According to DFT-r2SCAN, Mg2TaN3 (No. 12) has a bulk modulus of 200 GPa.
At the r²SCAN+U level, Ba2AlCr2F11 (No. 145) shows a bulk modulus of 58 GPa.
At the DFT-r2SCAN level, MgCd5 (P-62m) shows a bulk modulus of 50 GPa.
At the DFT-r2SCAN level, Bi15Sc16RuS48 (R3) shows a bulk modulus of 67 GPa.
According to DFT-r2SCAN, NiGe (No. 129) has a bulk modulus of 150 GPa.
According to DFT-r2SCAN, Ti47WIn16 (Cm) has a bulk modulus of 104 GPa.
At the DFT-r2SCAN level, In2Ga4O9 (No. 12) shows a bulk modulus of 162 GPa.
According to DFT-r2SCAN, HfCu6Si2 (No. 123) has a bulk modulus of 160 GPa.
According to DFT-r2SCAN, Nd3GaO6 (No. 36) has a bulk modulus of 137 GPa.
At the r²SCAN+U level, Na2Cu5Si4O14 (No. 2) shows a bulk modulus of 65 GPa.
According to DFT-r2SCAN, ThCu4Ag (No. 216) has a bulk modulus of 126 GPa.
According to DFT-r2SCAN, Mg8Hg3ReS12 (No. 1) has a bulk modulus of 59 GPa.
At the DFT-r2SCAN level, SrCu3Si2 (No. 12) shows a bulk modulus of 90 GPa.
At the r²SCAN+rVV10 level, Sr3In3Al (No. 12) shows a bulk modulus of 36 GPa.
According to DFT-r2SCAN, Dy2Pt3Si5 (No. 72) has a bulk modulus of 159 GPa.
At the DFT-r2SCAN level, CuMg2InS4 (I-42m) shows a bulk modulus of 66 GPa.